Simulation summary

With PBE+D4, we obtain for tetragonal AgLi(001) surface (space group I4_1/amd) (4.5 Å thin film) (remark: doubtful: it includes the strain energy of another functional's geometry) a surface energy γ of 0.9 J m-2. Calculations on trigonal Ga3PAsSb(11-20) surface (space group P3m1) (8.2 Å thin film) with GGA-PBE yield an average distance from each atom to its closest neighbor of 2.454 Å, a separation of the film's two opposite outermost atomic planes of 7.312 Å and a min. internuclear distance of 2.353 Å. Calculations on trigonal LiBSe2(11-20) surface (space group P3m1) (8.8 Å thin film) with DFT-LDA yield a calculated VBM–CBM gap of 1.2 eV. Calculations on a neutral In vacancy (site 3 of 3) in In7Bi (space group P-6m2) (24-atom cell, In-rich) with PBE+D3(BJ) (remark: doubtful: it includes the strain energy of another functional's geometry) yield an E_form of 0.6 eV. With r²SCAN+rVV10, we obtain for a sheet of SnSb2Te4 (space group R-3m) (1 layer) an IP of 5.0 eV. Calculations on neutral antisite Li on the Mg sublattice in half-Heusler BiMgLi (24-atom supercell) with mBJ (remark: doubtful) yield a total magnetization of the cell of 0.337 μB and a largest atomic spin magnetic moment of 0.043 μB. With DFT-LDA, we obtain for α-Co(0001) surface (space group P6_3/mmc) (15.8 Å thin film) a density of states within about 0.2 eV of the Fermi energy of 0.925 states/eV per atom, a spin polarisation near the Fermi level of -59.22 % and a largest atomic spin magnetic moment of 1.639 μB. With GGA-PBEsol, we obtain for rhombohedral ZnMgO2(11-20) surface (space group R3m) (8.2 Å thin film) an IP of 5.6 eV. With HSE06@PBE, we obtain for a two-dimensional crystal of GaTe an IP of 5.7 eV. With GGA-PBEsol, we obtain for the (0001) surface of SnO2 (space group P3221) (6.3 Å film) an electron affinity χ of 6.4 eV. Experimentally, SnO2 (P42/mnm) has an electron affinity of 4.8 eV. With GGA-PBEsol, we obtain for orthorhombic Sn4Pt(001) surface (space group Ccce) (9.6 Å thin film) a surface energy γ of 0.8 J m-2. Calculations on trigonal Y3Si2I(11-20) surface (space group P-3m1) (8.3 Å thin film) with GGA-PBEsol yield an average distance from each atom to its closest neighbor of 2.803 Å, a separation of the film's two opposite outermost atomic planes of 6.400 Å and a min. internuclear distance of 2.672 Å.